Simulation summary

ωB97M-V/SMD//B3LYP-D4 run on third transition state in the aqueous cleavage of the Si-Si bond of Si(OH)3-SiH2OH (a cluster model of silicon) by OH⁻, 3 further explicit waters, etchant at 1 mol/L, associative path; at this point: H transfer finished: q_IAO(central Si) = 1.91 e, charge of the departing Si atom in the intrinsic atomic orbital basis = 0.41 e